DFT results

r²SCAN gives Ba$_{3}$ZnO$_{4}$ (R$\bar{3}$c) an effective LO phonon energy ħω_LO of 46 meV.

r²SCAN predicts that Ag$_{2}$MgGeS$_{4}$ (Pmn2$_{1}$) has an effective LO phonon energy ħω_LO of 38 meV.